First-principles data

| crystal | symmetry | functional | result |
|---|---|---|---|
| Cs3NpPr3S8 | R-3m, rhombohedral | r2SCAN+rVV10 | mean Bader charge on cesium atoms 0.81 e; mean Bader charge on praseodymium atoms 1.97 e; mean Bader charge on neptunium atoms 2.05 e; mean Bader charge on sulfur atoms -1.30 e |
| AgAl2Pd | P4/mmm, tetragonal | DFT (r2SCAN) | mean Bader charge on palladium atoms -1.97 e; mean Bader charge on silver atoms -1.12 e; mean Bader charge on aluminum atoms 1.55 e |
| Ni3Pd3Sn2 | Pmmm, orthorhombic | DFT (r2SCAN) | mean Bader charge on nickel atoms -0.04 e; mean Bader charge on palladium atoms -0.45 e; mean Bader charge on tin atoms 0.73 e |
| CoBi3 | P21/c | r2SCAN+rVV10 | mean Bader charge on cobalt atoms -0.26 e; mean Bader charge on bismuth atoms 0.09 e |
| F5SbTl2 | Cmcm, orthorhombic | r2SCAN+rVV10 | mean Bader charge on thallium atoms 0.89 e; mean Bader charge on antimony atoms 2.18 e; mean Bader charge on fluorine atoms -0.79 e |
| CoCuP | P4/nmm, tetragonal | DFT (r2SCAN) | mean Bader charge on cobalt atoms 0.13 e; mean Bader charge on copper atoms 0.38 e; mean Bader charge on phosphorus atoms -0.52 e |
| In5TiZr6 | P2/m, monoclinic | DFT (r2SCAN) | mean Bader charge on zirconium atoms 0.77 e; mean Bader charge on titanium atoms 0.49 e; mean Bader charge on indium atoms -1.02 e |
| C14H10O5 | P-1, triclinic | r2SCAN+rVV10 | mean Bader charge on carbon atoms 0.30 e; mean Bader charge on hydrogen atoms 0.19 e; mean Bader charge on oxygen atoms -1.20 e |
| Ba2Pd6BP | R-3m | DFT (r2SCAN) | mean Bader charge on barium atoms 1.29 e; mean Bader charge on palladium atoms -0.34 e; mean Bader charge on boron atoms 0.04 e; mean Bader charge on phosphorus atoms -0.59 e |
| Mg2Cu3Ga4 | Fmmm | DFT (r2SCAN) | mean Bader charge on magnesium atoms 1.59 e; mean Bader charge on copper atoms -0.58 e; mean Bader charge on gallium atoms -0.36 e |
| Ni4PdTa | F-43m, cubic | DFT (r2SCAN) | mean Bader charge on tantalum atoms 1.54 e; mean Bader charge on nickel atoms -0.26 e; mean Bader charge on palladium atoms -0.51 e |
| Rh2InAs | P21/c | DFT (r2SCAN) | mean Bader charge on rhodium atoms -0.38 e; mean Bader charge on indium atoms 0.64 e; mean Bader charge on arsenic atoms 0.12 e |